N on O's site in amorphous In-Ga-Zn oxide (In:Ga:Zn = 1:2:1)
functional: DD-PBE0
remark: a learned potential made the glass; not checked against measurements, and a related check on crystals missed
standard deviation over sites of the Fermi level at which charge states +1 and -1 have equal formation energy: 0.23 eV
site-to-site spread (1σ) in the (+1/-1) defect level position above Ev: 0.24 eV

In-Zn-O in the amorphous phase (In:Zn at. ratio 1:2), O atom (bonded to 3 In and 1 Zn at 2.13 to 2.21 Å), defect-free quenched configuration #1
functional: r²SCAN with semicore states
remark: such values missed their lab check; a learned potential made the glass
electric quadrupole coupling constant C_Q of the O-17 nucleus: 2.39 MHz

Ru(0001) with 1.0 F/nm² on the terrace, etch step *RuO + *F → RuOF(g) (the Ru is an adatom, and takes F from the terrace), surface area of 1.01 nm² per cell
functional: transition-state theory on rev-vdW-DF2//r²SCAN+rVV10
remark: not checked against measurements; a higher saddle may lie on the way; the products lie above the transition state; the saddle may be that of another motion
log10 of the rate coefficient for barrier crossing in s⁻¹ at 25 °C: 7.7
log10 of the rate coefficient for barrier crossing in s⁻¹ at 250 °C: 10.0
log10 of the rate coefficient for barrier crossing in s⁻¹ at 600 °C: 11.3

Rh1 Te2 [Pa-3, No. 205], after r2SCAN structural relaxation
functional: r²SCAN + Boltzmann transport with a constant mean free path
remark: this method missed its lab check
295 K Hall concentration (unsigned, from the mean Hall coefficient): 3.41 ×10²² cm⁻³
μH(295 K) per nm of mean free path: 1.23 cm²/Vs

amorphous In-Ga-Zn oxide (In:Ga:Zn = 1:3:2), O atom (bonded to 1 In and 2 Ga at 1.83 to 2.19 Å), defect-free, quenched sample 4
functional: r2SCAN
remark: such values missed their lab check; a learned potential made the glass
electric quadrupole coupling constant C_Q of the O-17 nucleus: 5.61 MHz
ηQ: 0.56

gas-phase dissociation GeCpMe3 → GeCpMe2 + CH3
functional: PBE0-D3(BJ)//ωB97X-D3(BJ)
remark: not checked against measurements
BDE at 0 K: 3.30 eV

OH-terminated α-cristobalite SiO2(101), 4.9 single SiOH/nm², reaction O-Si(nPr)(OMe)2* + H2O → O-Si(nPr)(OH)(OMe)* + MeOH (co-reactant's ligand exchange; following O-H* + Si(nPr)(OMe)3 → O-Si(nPr)(OMe)2* + MeOH; the grafted Si is bonded to one O of the surface), A = 1.63 nm² per surface cell
functional: rev-vdW-DF2//r²SCAN+rVV10
remark: r2SCAN+rVV10 missed its lab check on barriers; a higher saddle may lie on the way
activation energy from the adsorbed state: 1.31 eV
relative energy of the transition state (zero = separated reactants): 0.61 eV
reverse barrier from the adsorbed products: 1.01 eV

MoO2Br adsorbed on O-precovered Mo(110) with 10.7 O atoms per nm², in-plane cell area 1.12 nm²
functional: RPBE//rev-vdW-DF2
remark: the same calculation in rev-vdW-DF2 missed its lab check on clean surfaces; the layer rearranges into a higher form than its reference, and a lower one may exist; the layer has a lower arrangement that the search missed
Ead (negative = bound): -2.21 eV

diamond cubic Si [Fd-3m, No. 227], complex formed by substitutional Ga and substitutional Pt, spin state with total moment 1 μB for defect charge 0 and 0 μB for defect charge -1
functional: HSE06
remark: the spin is unsure; such values missed their lab check
photoluminescence linewidth at 0 K for recombination of a conduction-band electron with the defect in charge state 0: 0.11 eV
emission bandwidth at 0 K for hole capture by a center of charge -1: 0.11 eV

SiGe (space group F-43m) doped with 8.7×10²⁰ cm⁻³ In occupying 3.7% of the Si sublattice, ordered alloy, neutral dopants in a periodic supercell, undoped r2SCAN lattice parameters, without SOC
functional: HSE06 on r²SCAN geometries
remark: this method missed its lab check
calculated Eg(doped) − Eg(undoped), taken between host-like band edges: -0.238 eV

amorphous In-Ga-Zn-O (In:Ga:Zn = 1:1:2), O atom (neighbours In at 2.06 Å (which has 5 O), In at 2.10 Å (4 O), In at 2.13 Å (6 O); 3.39 Å from the defect) at an O vacancy (charge +1; the missing O was bonded to 3 In and 1 Zn; nearest metals Zn at 1.9 Å, In at 2.1 Å, In at 2.4 Å, In at 2.7 Å and Zn at 3.6 Å)
functional: HSE06 on r²SCAN geometries
remark: a learned potential made the glass; it may ionize in a larger cell; this form is never the stable one in HSE06
spin-up minus spin-down s-electron count in the atomic PAW sphere: 0.007 electrons
on-site p spin magnetisation within the PAW radius: 0.057 electrons

amorphous In-Ga-Zn-O (In:Ga:Zn = 3:1:1), In atom (bonded to 6 O; 3.72 Å from the defect) at an O vacancy (charge 0; the missing O was bonded to 3 In; nearest metals In at 1.7 Å, In at 1.8 Å, In at 2.2 Å, In at 3.2 Å and Ga at 3.6 Å)
functional: LAK on r²SCAN geometries
remark: such values missed their lab check, which had only other elements; a learned potential made the glass
indium-115 quadrupolar coupling C_Q: -275 MHz

Si2 W1 [I4/mmm, No. 139], C11b phase, under uniaxial compressive stress along [100]
functional: r2SCAN
remark: past the first instability in r2SCAN
compressive true stress σ_true at 12% compressive strain: 52.3 GPa
compressive true stress σ_true at 14% compressive strain: 57.4 GPa
compressive true stress σ_true at 14.5% compressive strain: 57.3 GPa

C_i at an asymmetric Σ27 GB in bcc W ((1 -4 1)/(-11 -4 5), 35.4°), number 2 of 77 candidate sites, most stable first, ranked by a machine-learned force field, solute areal density 0.78 nm⁻²
functional: r2SCAN
minimum C-W distance: 2.06 Å
Bader partial charge on the C solute: -1.72 e
Voronoi volume of the carbon solute atom: 10.1 Å^3

β-MoSi2 [P6222], interstitial Li
functional: r²SCAN with HSE06 band edges + a hydrogenic model with r²SCAN's band mass
remark: an unsure finite-size correction; a lower state may be missing; this method missed its lab check
(+/0) thermodynamic transition level above the valence band edge: 0.54 eV
(+/0) thermodynamic transition level below the conduction band edge: 0.00 eV

amorphous In-Ga-Zn oxide (In:Ga:Zn = 5:1:3), Zn atom (bonded to 5 O; 2.90 Å from the defect) at an O vacancy holding one H (charge +1; as H on metal; the missing O was bonded to 3 In and 1 Zn; nearest metals In at 2.0 Å, In at 2.4 Å, In at 2.5 Å, Zn at 2.9 Å and In at 3.4 Å)
functional: LAK on r²SCAN geometries
remark: such values missed their lab check; a learned potential made the glass; the structure isn't a minimum in HSE06; the sign means little, as η is near 1
⁶⁷Zn quadrupolar coupling constant C_Q: -29.6 MHz

a-Al2O3 with a surface OH coverage of 7.2 per nm², Mo(CO)6 adsorbed on a full inhibitor layer of (dimethylamino)dimethyl(octyl)silane (bound by SiMe2(nOct)(NMe2) + H* → SiC10H23* + C2H7N; 2.7 per nm²), less one molecule per cell,, 1.11 nm² supercell, gas pressure 10 Pa
functional: transition-state theory on HSE06-D3(BJ)//r²SCAN+rVV10
remark: not checked against measurements; one patch of a glass that a learned potential made; the slab has a lower form; with estimated vibrations
log10 of the equilibrium site occupancy (fraction of sites) by the intact molecule at 250 °C, neglecting reactions: -7.3

tetragonal (P42/nmc) HfO2 with Sn on 6.25% of the cation sites, clamped to the polar phase's (001) plane at -2% biaxial strain, in its own lowest orientation, one quasi-random Hf30Sn2O64 cell
functional: r²SCAN+rVV10
remark: the tetragonal cell is distorted, and is tetragonal only on average
mean Born charge of tin: 4.38 e
mean Born charge of hafnium: 5.18 e
mean Born charge of oxygen: -2.57 e

clean (111) surface of rhodium, Cl atom (bonded to 3 Rh of the surface) of reacted SiCl2 (split into ClSi (on Rh) and Cl (on Rh)), adsorbed at a surface density of 1.01 × 10¹⁴ per cm²
functional: r²SCAN+rVV10
remark: other products may be lower
shortest Cl–Rh_surf bond distance: 2.40 Å
d_max(Cl–Rh) to the surface: 2.45 Å
Δz above the uppermost heavy atom of the adsorbate-free surface: 1.9 Å

RuSi [Pm-3m], S migration by the interstitial mechanism
functional: r2SCAN
remark: not checked against measurements; the small cell strains the interstitial, raising its energy; the small cell strains the saddle, raising its energy
migration barrier for 3D diffusion without ZPE correction: 1.08 eV
zero-point-corrected energy barrier to three-dimensional migration: 1.07 eV

SiH3 surface species on a Mo3Si(110) slab with silicon termination
functional: rev-vdW-DF2
shortest Si–Mo bond length between adsorbate and surface: 2.49 Å
shortest Si-Si bond length at the adsorbate/surface interface: 2.53 Å
shortest H–Mo bond length between adsorbate and surface: 1.80 Å
longest Si-H bond length in the adsorbate: 1.76 Å

S at the Ir(111)/TaN(0001) coincidence interface with Ta-terminated WC-type TaN, solute coverage 1 atom per 1.02 nm², 16:13 coincidence cell, 13.9° rotation, TaN strained 2.7% and 2.7%
functional: RPBE
remark: not checked against measurements; an idealized interface, with no sites tried inside the TaN
segregation energy at the most stable site, relative to a substitutional site in bulk Ir (negative = favorable segregation): -0.97 eV

antipolar orthorhombic Pbca ZrO2 with a germanium cation fraction of 6.25%, film constrained in plane to the (111) net of the polar phase, biaxially strained by +1%, own lowest-energy orientation, alloy modeled by one Zr30Ge2O64 SQS
functional: HSE06 on r²SCAN+rVV10 geometries
remark: not checked against measurements
energy above the polar Pca2_1 film: 45.6 meV per formula unit

a-InGaZnO4 (cooling rate 270 K/ps), O atom (bonded to 1 Ga and 3 Zn; 2.72 Å from the defect) at interstitial H (charge -1; as a hydroxyl; nearest metals Ga at 2.5 Å, Ga at 2.6 Å, Zn at 2.6 Å, Ga at 2.8 Å and Zn at 2.9 Å)
functional: r2SCAN
remark: not checked against measurements; a learned potential made the glass; it may ionize in a larger cell; metals trap two of the electrons, and in HSE06 such forms are almost never as stable as charge +1; without the cell's charged background, about 0.2 eV higher per unit of positive charge; with the core hole its sign may differ
O 1s XPS binding energy shift (initial-state approximation) referenced to the mean of all O sites in the defect-free film: 0.36 eV
initial-state O 1s core-level binding energy shift relative to the same atom in the defect-free structure: 0.51 eV

a-HfO2 with a surface OH coverage of 6.7 per nm², reaction O-H* + HfCp(NMe2)3 → O-Hf(C5H5)(NMe2)2* + HNMe2 (HfCp(NMe2)3 = (cyclopentadienyl)tris(dimethylamido)hafnium) at a full inhibitor layer of bis(dimethylamino)dimethylsilane (bound by SiMe2(NMe2)2 + H* → SiC4H12N* + C2H7N; 1.7 per nm²), less one molecule per cell,, 1.19 nm² supercell, gas pressure 10 Pa
functional: transition-state theory on rev-vdW-DF2//r²SCAN+rVV10
remark: not checked against measurements; from a constrained structure, not a true saddle; one patch of a glass that a learned potential made; with estimated vibrations
Arrhenius activation energy of the surface reaction starting from the adsorbed state at 250 °C: 0.53 eV
log k (base 10, k in s⁻¹) for the surface reaction from the adsorbed state at 250 °C: 2.9
lg(k_rev/s⁻¹), T = 250 °C: 10.6
log10 of the reaction probability per surface collision at 250 °C: -5.2

homogeneous gas reaction in which TiF4 and SiH2Cl2 swap ligands to yield TiClF3 and SiH2ClF
functional: transition-state theory with Eckart tunneling on CCSD(T)//ωB97X-D3(BJ)
remark: not checked against measurements; its basis overbinds saddles with such heavy atoms, so the barrier is probably too low
log10 k_HPL at 100 °C (k in cm³/molecule/s): -22.9
log10 k_HPL at 200 °C (k in cm³/molecule/s): -21.1
log10 k_HPL at 300 °C (k in cm³/molecule/s): -19.8
log10 k_HPL at 400 °C (k in cm³/molecule/s): -19.0

Cu(111) surface [Fm-3m, No. 225], assuming the surface does not reconstruct
functional: LDA on rescaled PBEsol geometries
remark: not checked against measurements
work function φ: 5.18 eV
observed: work function = 4.94 eV (single crystal, (111) face, clean surface)

bare Ge(100), with buckled dimers (p(2×2)), I atom (in H2ISi; bonded to Si, and to Ge of the surface) of reacted SiH2I2 (split into H2ISi (on Ge) and I (on Ge)), coverage 0.78 per nm²
functional: r²SCAN+rVV10
remark: other products may be lower
bond length d(I-Si): 2.55 Å
adsorbate–surface I–Ge bond length: 2.91 Å
Δz above the uppermost heavy atom of the adsorbate-free surface: 1.9 Å

a-TiO2 with a surface OH coverage of 4.1 per nm², reaction O-H* + HfCp2Cl2 → O-Hf(C5H5)2Cl* + HCl (HfCp2Cl2 = dichlorobis(cyclopentadienyl)hafnium), A = 1.46 nm² per cell
functional: r²SCAN+rVV10
remark: not checked against measurements; one patch of a glass that a learned potential made
reaction energy before product desorption, relative to the separated reactants: -1.04 eV
ΔEr for non-interacting reactants going to non-interacting products: -0.41 eV
net reaction energy with reactants and products at infinite separation and the surface annealed: -0.57 eV
energy of desorption of the volatile product: 0.63 eV

complex formed between Al(CH3)3 and HOSiH2OSiH2OH in the gas phase before they react to yield Al(OSiH2OSiH2OH)(CH3)2 and CH4, singlet; path: proton relay through the neighboring OH; second reactant: a molecular model of a pair of neighbouring silanols; surface modeled: silica
functional: PBE0-D3(BJ)//ωB97X-D3(BJ)
remark: not checked against measurements
H − H(separated reactants) at 298 K: -78.0 kJ/mol

In-Ga-O in the amorphous phase (In:Ga at. ratio 3:1), Ga atom (bonded to 5 O at 1.85 to 2.03 Å), defect-free quenched configuration #4
functional: r²SCAN with semicore states
remark: such values missed their lab check; a learned potential made the glass; the sign means little, as η is near 1
⁷¹Ga C_Q: -6.4 MHz

gas-phase reaction BMe2(iBu) → BHMe2 + Me2C=CH2
functional: r²SCAN-D4//ωB97M-V
remark: the same calculation in ωB97M-V missed its lab check; the saddle lies below the separated products
enthalpy of activation at 298 K (one step): 108.2 kJ/mol